DFT results

When Mg2 Ra1 S2 Te1 (Immm) is calculated with DFT-PBEsol, the bulk elastic modulus is 47 GPa.